Simulation summary

crystal	space group	method	result
RePtSe2Te2	P-3m1	r2SCAN+rVV10	theoretical density 9.420 g cm⁻³; average nearest-neighbour interatomic distance 2.615 Å; unit cell dimension a 3.756 Å; lattice constant c 11.46 Å; average nearest-neighbor distance at the 6-coordinate Re site 2.709 Å
Ni12In3Sn	P4/mmm	r2SCAN	theoretical density 9.597 g cm⁻³; average nearest-neighbour interatomic distance 2.610 Å; unit cell dimension a 3.696 Å; lattice constant c 14.79 Å; average nearest-neighbor distance at the 12-coordinate Ni site 2.614 Å